First-principles data

## alpha-Al2O3 (R-3c), substitutional carbon on the aluminum site (C(Al)), total magnetization (μB): 0 for q = -1, 1 for q = -2, metastable minimum for q = -1
DD-r2SCAN results
remark: it has rearranged away from the named sites; one charge is never the lowest (negative U); one vibration describes it poorly; such values missed their lab check
Huang–Rhys S of the final charge state -1 after a vertical transition at the geometry of charge state -2: 32
effective phonon energy at charge -1, -1/-2 configuration coordinate: 89 meV
Huang–Rhys S of the final charge state -2 after a vertical transition at the geometry of charge state -1: 24
effective phonon energy at charge -2, -1/-2 configuration coordinate: 87 meV
photoluminescence linewidth at 0 K for recombination of a valence-band hole with the defect in charge state -2: 0.62 eV